DFT results

According to HSE06 hybrid DFT, indium lead antimonide (InPbSb) (#186) (+1.5% biaxial strain in the (0001) plane) has a calculated electronic band gap of 0.00 eV.
According to DFT-LDA, intermetallic RuCo4Al5 (#65) (-0.8% biaxial strain in the (001) plane) has a calculated electronic band gap of 0.00 eV.
According to HSE06 hybrid DFT, Zr4NiGa (P4/mcc) (at 12 GPa) has a calculated electronic band gap of 0.00 eV.
At the rev-vdW-DF2 level, Mo4S3SeTe4 (P3m1) (+1.5% biaxial strain in the (0001) plane) shows a calculated electronic band gap of 0.00 eV.
According to HSE06 hybrid DFT, cesium cerium bromide (Cs2CeBr6) (#164) has a calculated electronic band gap of 2.71 eV.
According to DFT (PBEsol), CrPt2Al4 (R-3m) has a calculated electronic band gap of 0.00 eV.
According to HSE12, SrAsF (#63) has a calculated electronic band gap of 0.00 eV.
At the HSE06 hybrid DFT level, SnInCuTeSe3 (#1) (+2.4% uniaxial strain along [010], other dimensions held) shows a calculated electronic band gap of 1.26 eV.
According to DFT (PBEsol), zinc nickel nitride (ZnNiN) (#123) has a calculated electronic band gap of 0.00 eV.
At the r2SCAN meta-GGA level, Ge5SnS5Se (#156) (at 1.5 GPa) shows a calculated electronic band gap of 0.18 eV.
At the HSE06 hybrid DFT level, Sn8GeC7 (P-4) shows a calculated electronic band gap of 0.00 eV.
At the WC level, calcium ruthenium iridium oxide (Ca2RuIrO6) (#12) shows a calculated electronic band gap of 0.00 eV.
According to GW (G0W0 from r2SCAN), NaVBr6 (F-43m) has a calculated electronic band gap of 1.63 eV.
At the r2SCAN meta-GGA level, GaTa2C MAX phase (+2.25% uniaxial strain along [1-100], other dimensions held) shows a calculated electronic band gap of 0.00 eV.
According to DFT (PBEsol), CdLiBN2 (#119) (on the lattice of LiMgBN2) has a calculated electronic band gap of 1.58 eV.
At the vdW-DF-cx level, MoWSi3C5 (#160) (-3% biaxial strain in the (0001) plane) shows a calculated electronic band gap of 0.00 eV.